When the gas-phase dissociative ionization e⁻ + SnMe3(NEt2) → SnMe3⁺ + NEt2 + 2 e⁻ is calculated with ωB97M-V//ωB97X-D3(BJ) (remark: not checked against measurements), the thermodynamic threshold energy at 0 K is 9.00 eV.
We ran r²SCAN on fluorine interstitial (F_i) in a-In-Ga-Zn-O with In:Ga:Zn = 2:1:3 (EF = E_CBM, μ = ½E(F2)) (remark: a learned potential made the glass; not checked against measurements) and found that its standard deviation of the formation energy over sites, charge state -1 is 0.24 eV.
When the gas-phase dissociation Ge(NMe2)⁺ → Ge⁺ + NMe2 is calculated with ωB97M-V//ωB97X-D3(BJ) (remark: not checked against measurements), the dissociation energy at 0 K is 4.39 eV.
We ran r²SCAN on a substitutional P impurity at the Si site in 4H-silicon carbide (P63mc) (minimum-energy configuration at every charge state) (remark: not checked against measurements) and found that its min eig(Pij), elastic dipole tensor, q = +1, EF − E_VBM = 0 (positive for expansion) is -6.4 eV, its intermediate principal double-force moment of the defect (elastic dipole, positive = expansive), charge +1, Fermi level at the top of the valence band is -2.0 eV and its P1 in the +1 charge state for EF = Ev (elastic dipole principal values ordered P1 ≥ P2 ≥ P3, positive for dilatation of the crystal) is -2.0 eV.
We ran LAK on r2SCAN geometries on an O atom (bonded to 2 In, 1 Ga and 1 Zn; 2.66 Å from the defect) at an O vacancy (charge 0; the missing O was bonded to 1 In, 1 Ga and 2 Zn; nearest metals In at 1.9 Å, Zn at 2.0 Å, Zn at 2.2 Å, Ga at 2.3 Å and Zn at 3.6 Å) in low-density non-crystalline InGaZnO4 (mass density 5.53 g/cm³) (remark: such values missed their lab check; a learned potential made the glass) and found that its ¹⁷O C_Q is 3.57 MHz.
When adsorbed AlH2(hfac) on ruthenium (0001) (hfac: hexafluoroacetylacetonate) is calculated with RPBE//rev-vdW-DF2 (remark: the same calculation in rev-vdW-DF2 missed its lab check; some starts fell apart, so it may be short-lived), the adsorption energy ΔE_ads (exothermic negative) is -1.32 eV and the formation energy with Al(s), H2O(g), CH4(g), HF(g) and H2(g) as reference species is 9.18 eV.
When randomly placed Al vacancies in Pd2Al3 (P-3m1) (6.0 per 100 lattice sites, or 10% of the Al sites, atoms at rest, averaged over directions) is calculated with LDA + Kubo-Greenwood on PBEsol geometries (remark: not checked against measurements), the ρ0 is 53.0 uOhm cm and the ratio of residual resistivity ρ0 to defect content is 8.8 μΩ cm per % of sites.
When the Zr self-interstitial in monoclinic zirconia (charge +3, spin 1/2, about C1 symmetry, nucleus: O with 3 Zr at 2.01 to 2.10 Å, 4.0 Å from the atom with the most spin) is calculated with PBEsol on HSE06 geometries, the isotropic part of the ¹⁷O hyperfine tensor is -0.37 MHz, the oxygen-17 anisotropic hyperfine constant b, defined by A∥ = a + 2b is -2.95 MHz, the CQ(¹⁷O) is -0.90 MHz and the spin density integrated over the atom's Voronoi cell is 0.021 electrons.
We ran r2SCAN on r2SCAN+rVV10 geometries on an unsupported 5-cation-layer (111) slab cleaved from ferroelectric o-Hf0.5Zr0.5O2 (Pca21) (P ∥ c, alternating Hf/Zr planes, 1×2 cell, 1 adsorbed F⁻ (+ face) and 1 O → F (− face) per 91 Å²) (remark: not checked against measurements) and found that its energy of the uncleaved crystal above the bulk monoclinic phase (space group P21/c) is 54.6 meV per cation and its vacuum level step across the film (positive-polarization side minus negative-polarization side) is -0.57 eV.
We ran r2SCAN ΔSCF on HSE06 geometries on a Si atom (bonded to 3 Si at 2.28 to 2.35 Å; 0.0 Å from the defect's centre; 1.2 Å into the Si from the interface) at a Si dangling bond (backed by three Si, a centre of the Pb family) (charge -1; 1.2 Å into the Si from the interface) in a stack of SiO2 on (001) silicon (model 2) (remark: atoms' shifts narrowly missed their lab check; one small model of the interface; the frozen core made Si's shifts 12% too large in test molecules) and found that its change in the same atom's Si 2p binding energy on introducing the defect is -1.50 eV.
We ran HSE06 on r2SCAN geometries on an O atom (bonded to 1 In, 1 Ga and 2 Zn; 3.01 Å from the defect) at an O vacancy holding two H (charge 0; as two H on metals; the missing O was bonded to 2 In and 1 Ga; nearest metals Ga at 1.8 Å, In at 2.1 Å, In at 2.4 Å, Ga at 3.4 Å and Zn at 3.5 Å) in amorphous In-Ga-Zn-O (In:Ga:Zn = 3:1:2) (remark: such values missed their lab check; a learned potential made the glass) and found that its ¹⁷O C_Q is -2.26 MHz.
When α-PbO2-type TiO2 with 2 La for Ti and 1 O vacancy in 16 formula units (lowest arrangement found, stress-free) is calculated with HSE06 on r2SCAN+rVV10 geometries (remark: the same calculation in r2SCAN+rVV10 missed its lab check; the rutile cell is partly reconstructed; the rutile cell can't hold a distortion that may lower it; the α-PbO2-type cell is partly reconstructed; these methods wrongly put other TiO2 phases below rutile; the α-PbO2-type cell's phonons weren't tested), the E − E_rutile is -101.8 meV per formula unit.
When the reaction O-H* + Hf(NMe2)4 → O-Hf(NMe2)3* + HNMe2 (Hf(NMe2)4 = tetrakis(dimethylamido)hafnium) at a full inhibitor layer of methoxytrimethylsilane (bound by SiMe3(OMe) + H* → SiC3H9* + CH4O; 2.5 per nm²) on amorphous HfO2 surface with an OH density of 6.7 nm⁻² (cell footprint 1.19 nm²) is calculated with optB88-vdW//r2SCAN+rVV10 (remark: not checked against measurements; a surface atom is drawn up, over an unknown barrier; one patch of a glass that a learned potential made), the reaction energy to the adsorbed products, relative to the separated reactants is -0.83 eV and the ΔEr for non-interacting reactants going to non-interacting products is -0.36 eV.
We ran HSE06 on r2SCAN geometries on a Zn atom (bonded to 4 O; 3.32 Å from the defect) at an O vacancy holding one H (charge -1; as H on metal; the missing O was bonded to 3 Ga; nearest metals Ga at 1.8 Å, Ga at 2.4 Å, Ga at 2.5 Å, Ga at 2.6 Å and Zn at 3.0 Å) in amorphous gallium-zinc oxide (2:1 Ga:Zn) (remark: such values missed their lab check; a learned potential made the glass; metals trap two of the electrons, and in HSE06 such forms are almost never as stable as charge +1) and found that its ⁶⁷Zn quadrupole coupling C_Q (eQV_zz/h) is 27.5 MHz.
When the Si–N bond-breaking step in wet etching of silicon nitride by aqueous HF in the presence of H3O⁺ (SiH-NH at one corner of a Si4(NH)6 cage cluster, H at the others) (explicit solvation by 3 extra waters, 1 molar etchant in preassociated form, associative channel) is calculated with r2SCAN-D4/SMD//B3LYP-D4 (remark: this method missed its lab check; in ωB97M-V/SMD the path only runs downhill; the change with temperature is unreliable; ωB97M-V's Si-N barriers are far below those from measured etch rates), the decadic logarithm of the Eyring–Polanyi rate per bond in s⁻¹ at 80 °C with the pre-formed etchant complex at 1 mol dm⁻³ is 12.9.
We ran ωB97X-D3(BJ) on gaseous PtH⁺ (singlet, cation of: platinum monohydride) (remark: the ion may have a lower form) and found that its E_ZPE is 0.155 eV and its harmonic frequency ωe is 2493 1/cm.
When pyrrole adsorbed on SiOCH model surface of methylated a-SiO2 (2.8 Si-CH3/nm², 1.4 OH/nm²) (10 Pa gas pressure, 1.45 nm² cell) is calculated with transition-state theory on r2SCAN+rVV10 (remark: not checked against measurements; one patch of a glass that a learned potential made; the slab may have a lower form), the common logarithm of the fraction of sites occupied by the intact molecule at equilibrium at 250 °C, disregarding reactions is -6.1.
When an otherwise bare NiSi(010) slab (Pnma, with b the smallest lattice parameter) carrying 3.5 F adatoms per nm² (simulation cell with a 1.13 nm² cross-section parallel to the surface) is calculated with r2SCAN+rVV10 (remark: the starting surface has a lower form), the work function is 5.54 eV and the shift in work function (ΔΦ) caused by the surface modification is 0.76 eV.
When Nd on the Hf sublattice at the 180° domain boundary on (010) in polar orthorhombic Hf0.5Zr0.5O2 (Pca2_1, No. 29) (with tetragonal displacements inverted across the wall and no slip of the polar layers, giving local Pbca order, alternating cation planes normal to c, charge state -1, defect occupying (0, 0, 0) in reduced coordinates of the nonpolar parent, 53 Å² of wall per defect, wall motion taking oxygen across the cation plane) is calculated with PBEsol on r2SCAN+rVV10 geometries (remark: not checked against measurements), the total barrier to moving the same area of domain wall with no defect present is 0.729 eV.
When Zn/Ge co-substituted wurtzite AlN with cation-site fractions of 8.33% Zn and 8.33% Ge (zero pressure, one Al40Zn4Ge4N48 SQS) is calculated with r2SCAN+rVV10, the mean Z*⊥(N), perpendicular to c is -2.53 e and the average cc component of the Born effective charge tensor of N is -2.68 e.
We ran transition-state theory on ωB97M-V//r2SCAN+rVV10 on tetrakis(dimethylamido)hafnium adsorbed on beta-Si3N4 (0001) with 6.0 OH and 6.0 NH groups per nm² (10 Pa gas pressure, 1.50 nm² cell) (remark: not checked against measurements; the slab has a lower form) and found that its common logarithm of the fraction of sites occupied by the intact molecule at equilibrium at 250 °C, disregarding reactions is -7.3.
When Rh(211) with adsorbed CH3C(O)O is calculated with optB88-vdW//rev-vdW-DF2 (remark: the same calculation in rev-vdW-DF2 missed its lab check), the formation energy referenced to gas-phase CH4, H2O and H2 is 0.87 eV.
We ran transition-state theory on optB88-vdW//r2SCAN+rVV10 on the reaction [C6H6N]* + MoO2Br2 → Br* + [C6H6N]MoO2Br at a full inhibitor layer of aniline (bound by aniline → C6H6N* + ½ H2; 4.5 per nm²) on clean TiN(100) (10 Pa gas pressure, 1.78 nm² cell) (remark: not checked against measurements; from a constrained structure, not a true saddle; in the adsorbed product the ligand only bridges to the surface; its electronic state is in doubt; other bonds change too; the top may be a constrained point on the way into the layer; with estimated vibrations) and found that its log10 of the net rate per site in s⁻¹ at 250 °C, ignoring competing reactions is -18.7, its log10 of the net rate per site in s⁻¹ at 400 °C, ignoring competing reactions is -14.9 and its log10 of the net rate per site in s⁻¹ at 550 °C, ignoring competing reactions is -12.5.
We ran r²SCAN on Sn at the coincidence interface of Mo(001) with TiN(001) (one solute atom per 0.79 nm², matched at 8:9 surface cells, rotated by 45°, TiN strained by -0.7% and -0.7%) (remark: not checked against measurements; an idealized interface, with no sites tried inside the TiN) and found that its free-surface segregation energy of a substitutional solute in bulk molybdenum, segregated to the TiN fracture surface (negative if bound) is -0.09 eV.